At the RPBE level, a neutral P antisite on the B site (site 2 of 2) in B3AlP4 in P-4m2, No. 115 (32-atom cell) shows a calculated energy separation between the highest filled and lowest empty states of 0.000 eV.
At the GGA-PBE level, Mg substituting for Ti (site 3 of 3) in Ti3NiO6 in R3 (1 in 12) shows a calculated energy separation between the highest filled and lowest empty states of 0.000 eV.
According to PBE+D3, a Sb atom occupying a Cd lattice site (site 5 of 5) in ordered Cd0.625Hg0.125Zn0.25Se in P3m1, No. 156 (20% Sb) has a calculated energy separation between the highest filled and lowest empty states of 0.000 eV.
According to HSE03, a neutral Mo-site vacancy (next to 3 S and 3 Se) in ordered MoS0.5Se1.5 in P3m1, No. 156 (24-atom cell) (remark: doubtful: the moment doesn't fit the electron count, so bands are partly filled on this k-mesh) has a calculated energy separation between the highest filled and lowest empty states of 0.000 eV, a net spin magnetic moment per cell of 1.5 Bohr magnetons and a largest local magnetic moment (spin contribution) of 0.286 Bohr magnetons.